First-principles data

At the r²SCAN+rVV10 level, Li2BeSiS4 (Pc) shows an E$_f$ of -1.2 eV atom⁻¹.
According to r²SCAN+rVV10, Nb$_6$GaSn (Pm-3, no. 200) has an E$_f$ of -0.2 eV atom⁻¹.
According to r²SCANh, Pb$_2$PtO$_4$ (Pbam, no. 55) has an E$_f$ of -1.0 eV atom⁻¹.
According to r2SCAN, ZrTa2N4 (C2/m) has an E$_f$ of -1.4 eV atom⁻¹.
At the r2SCAN level, Hf$_2$ZrO (P6$_3$/mmc, no. 194) shows an E$_f$ of -1.3 eV atom⁻¹.
According to r2SCAN, 2H delafossite copper aluminum oxide has an E$_f$ of -2.3 eV atom⁻¹.
At the r²SCAN+U level, ErVO3 (Pnma) shows an E$_f$ of -3.3 eV atom⁻¹.
According to r2SCAN, Ag$_2$BeSnTe$_4$ (I-42m, no. 121) has an E$_f$ of -0.2 eV atom⁻¹.
At the r2SCAN level, Sr$_2$GdRuO$_6$ (P2$_1$/c, no. 14) shows an E$_f$ of -2.7 eV atom⁻¹.
According to r2SCAN, KInTe2 (I4/mcm) has an E$_f$ of -0.9 eV atom⁻¹.
At the r2SCAN level, Sr3Sc4O9 (R32) shows an E$_f$ of -3.5 eV atom⁻¹.
At the HSE06 level, Ca$_4$Bi$_2$O$_9$ (P-3c1, no. 165) shows an E$_f$ of -2.1 eV atom⁻¹.
According to r²SCAN+rVV10, Na2HgPb (Cmcm) has an E$_f$ of -0.2 eV atom⁻¹.
At the HSE06 level, Ho$_2$TeSe$_2$ (Fddd, no. 70) shows an E$_f$ of -2.0 eV atom⁻¹.
At the r2SCAN level, Sc2PbP (R-3m) shows an E$_f$ of -1.1 eV atom⁻¹.
At the r²SCAN+rVV10 level, Sr$_3$In$_2$Ge (Cmcm, no. 63) shows an E$_f$ of -0.6 eV atom⁻¹.
According to r2SCAN, LiHfS2 (R3m) has an E$_f$ of -1.7 eV atom⁻¹.
At the HSE06+D3 level, 1T-hafnium disulfide (P-3m1, no. 164) shows an E$_f$ of -1.8 eV atom⁻¹.
According to r²SCANh, Ti2SnO6 (Pnnm) has an E$_f$ of -2.8 eV atom⁻¹.
According to r2SCAN, Li$_2$FeF$_6$ (P4$_2$/mnm, no. 136) has an E$_f$ of -2.7 eV atom⁻¹.
According to r2SCAN, thallium(III) sulfide (Cc, no. 9) has an E$_f$ of -0.1 eV atom⁻¹.
According to r2SCAN, VFe$_2$B$_4$ (Immm, no. 71) has an E$_f$ of -0.5 eV atom⁻¹.
According to r2SCAN, LaRhGa$_4$Ge$_2$ (R-3m, no. 166) has an E$_f$ of -0.5 eV atom⁻¹.
At the r2SCAN level, Bi$_2$O$_2$(SO$_4$) (C2/c, no. 15) shows an E$_f$ of -1.5 eV atom⁻¹.
According to r2SCAN, Sc$_2$OSe$_2$ (C2/m, no. 12) has an E$_f$ of -2.6 eV atom⁻¹.
At the r2SCAN level, Ca$_3$Pt$_4$Al$_7$ (C2/m, no. 12) shows an E$_f$ of -0.9 eV atom⁻¹.
According to r2SCAN, HoAlO3 (Pnma) has an E$_f$ of -3.7 eV atom⁻¹.
At the r2SCAN level, Ba3OsN3 (P63/m) shows an E$_f$ of -0.7 eV atom⁻¹.
According to r2SCAN, PbFCl-type strontium fluorobromide has an E$_f$ of -3.4 eV atom⁻¹.
At the r2SCAN level, Cu6ZnGe (P-6m2) shows an E$_f$ of 0.0 eV atom⁻¹.
At the r2SCAN level, Ba$_2$GdWO$_6$ (Fm-3m, no. 225) shows an E$_f$ of -3.1 eV atom⁻¹.
According to r2SCAN, HfBeSi (P6$_3$/mmc, no. 194) has an E$_f$ of -0.7 eV atom⁻¹.